gallium vacancy near the interface of SiO₂ with the (11̄00) surface of GaN, 6.3 Å deep in GaN, measured from interface 1, 4-fold coordinated by N
functional: TASK
remark: one site in one model; one charge is only metastable; the defect moves or rebonds away from this site; a broken-symmetry spin state; the same calculation in HSE06 missed its lab check
trap energy ET − EV for the +2/+1 transition, with respect to the GaN valence band: -0.51 eV

interstitial copper near the interface between amorphous HfO₂ and the underlying amorphous InGaZn₄O₇, 1.7 Å into amorphous InGaZn₄O₇ from interface 2, bonded to 4 O at charge +3 and to 3 O + 2 Zn at charge +1
functional: r2SCAN
remark: one site in one model; includes a wider rearrangement of the stack; the defect moves or rebonds away from this site; its depth differs with its charge
defect effective U parameter centered on charge state +2: 1.25 eV

Mo2C (space group Pbcn), ζ-Fe2N-type structure, axes a < c < b, in tension along [010], other stresses relaxed
functional: PBEsol
remark: not checked against measurements; the functionals may not fail in the same way; in r2SCAN an instability sets in before the peak
critical engineering strain εc at peak tensile stress: 37.5 %

methyl-terminated OSG (SiCOH) with Me/Si = 1.0 (Si₂₂C₂₂O₃₃H₆₆ cell), reaction Si-O + H2S → Si-SH + H-O of one molecule with one Si-O bond, for one representative 1.62 Å Si–O bond, attacked Si coordinated by 3 O and 1 C, leaving O by 2 Si, Si–O–Si angle 148°
functional: PBE0-D3(BJ) on r2SCAN+rVV10 geometries
remark: not checked against measurements; the glass is a bond-switching model
ΔE(free molecule + empty glass → pre-reaction complex): -0.45 eV

non-crystalline In-Ga oxide of metal composition In:Ga = 2:1, In atom (bonded to 6 O at 2.10 to 2.43 Å), pristine, quenched model 5
functional: r2SCAN with semicore states
remark: such values missed their lab check, which had only other elements; a learned potential made the glass
¹¹⁵In quadrupolar coupling constant C_Q: 255 MHz

Si-terminated Mo₃Si(110) with one Si atom in the surface plane replaced by Rh
functional: r2SCAN+rVV10 on rescaled rev-vdW-DF2 geometries
remark: the same calculation in rev-vdW-DF2 missed its lab check on pure metals
substitutional formation energy E_form (Rh supplied by solid rhodium, Si removed to solid silicon): 1.85 eV
solute segregation energy (zero at the corresponding site 3.2 Å deep, negative where this site is more stable): 0.49 eV

HfB2 (space group P6/mmm), Li migration by the vacancy mechanism, on Hf's site, paired with a vacancy of Hf
functional: RPBE on r2SCAN geometries
remark: the same calculation in r2SCAN missed its lab check; may not be converged with the cell's size
Ea for diffusion at constant cv: 5.22 eV

(100)-oriented silicon with 13.5 × 10¹⁴ fluorine atoms/cm² added to its bare p(2×2) asymmetric-dimer surface, one impact of a neutral 50 eV Ar atom, normally incident, offset 0.1 Å from the centre of the widest interatomic gap at the top, straight-line path 1.44 Å from the F 0.5 Å below the top and 0.89 Å from the Si 3.5 Å below the top, Ts = 0 K, at maximum projectile force
functional: r2SCAN+rVV10 on r2SCAN geometries
remark: not checked against measurements; one trajectory, not a mean
E_pot relative to the resting slab plus the isolated projectile: 23.85 eV